* BaRh2Sn2 in P4/nmm, #129: r²SCAN colour CIELAB (L*) 79, colour CIELAB (a*) -4, colour CIELAB (b*) 8, colour CIELAB (C*) 8
* Sr2PdPt3Bi4 in P-4m2, #115: r2SCAN+rVV10 colour CIELAB (L*) 73, colour CIELAB (a*) 4, colour CIELAB (b*) 7, colour CIELAB (C*) 8
* Sc3Hf4NbN8 in R-3m, #166: r²SCAN colour CIELAB (L*) 89, colour CIELAB (a*) -6, colour CIELAB (b*) 43, colour CIELAB (C*) 43
* BaTa2As2 in I4/mmm, #139: r²SCAN colour CIELAB (L*) 66, colour CIELAB (a*) 4, colour CIELAB (b*) -4, colour CIELAB (C*) 6
* Ba3Zn2In2 in C2/m, #12: r²SCAN colour CIELAB (L*) 73, colour CIELAB (a*) 3, colour CIELAB (b*) -1, colour CIELAB (C*) 4
* AgAu8Ga6 in R-3, #148: r²SCAN colour CIELAB (L*) 89, colour CIELAB (a*) 2, colour CIELAB (b*) 3, colour CIELAB (C*) 4
* Co5Zn2SiB2 in P4/mbm: r²SCAN colour CIELAB (L*) 75, colour CIELAB (a*) 4, colour CIELAB (b*) 8, colour CIELAB (C*) 9
* ErPdSi in Pmmn: r²SCAN colour CIELAB (L*) 74, colour CIELAB (a*) 0.00, colour CIELAB (b*) 0.00, colour CIELAB (C*) 0.00